Computed values

γ-GaSe (ε_biax = +3% in the (0001) plane) was studied in PBE+D3(BJ), where its a equals 3.886 Å, its c lattice constant equals 23.29 Å, its density ρ equals 4.862 g/cc, its average nearest-neighbor distance ⟨dNN⟩ equals 2.480 Å, its smallest first-neighbour distance of gallium equals 2.450 Å and its largest Ga–ligand distance in the first coordination shell equals 2.510 Å. Experimentally, unstrained GaSe (hexagonal, P63/mmc) has a density of 5.03 g/cm³. Experimentally, unstrained GaSe (hexagonal, c = 23.86 polytype, R3m) has a = 3.74, c = 23.86 Å.
Within PBE, ZrN [P63/mmc, hexagonal] (ε_biax = -0.5% in the (0001) plane) (remark: without LO-TO splitting) is found to have a maximum zone-center phonon frequency (no LO-TO splitting) of 618 cm-1.
Within CHGNet 0.3.0 (machine-learned potential), VTa2NbO8 [Cmmm, orthorhombic] is found to have an atomic volume of 12.1 Å³/atom.
Within rigid-ion Morse (force field), Ba2TiSnO6 [P4/mmm, tetragonal] (ε_biax = -0.5% in the (001) plane) is found to have a strain energy of 0.545 meV/atom and an average in-plane stress (tensile positive) of -1.307 GPa.